DFT results

| compound | symmetry | theory | result |
|---|---|---|---|
| Pd8GeSb2 | C2/m | r2SCAN meta-GGA | mean atoms-in-molecules (AIM) basin volume for Pd 16.6 Å3; mean atoms-in-molecules (AIM) basin volume for Ge 12.9 Å3; mean atoms-in-molecules (AIM) basin volume for Sb 17.1 Å3 |
| monoclinic Nb2 O9 Ra3 Ti1 | C2/m | HSE06 hybrid DFT | calculated band-gap energy 0.00 eV |
| triclinic H2 Li2 Mn1 O10 P2 V1 | P-1 | HSE06 hybrid DFT | highest Mn on-site moment magnitude within atom-centered spheres 3.38 μB; highest V on-site moment magnitude within atom-centered spheres 1.57 μB |
| monoclinic Ba1 Sn1 Te3 | C2/m | HSE06 hybrid DFT | calculated band-gap energy 1.04 eV |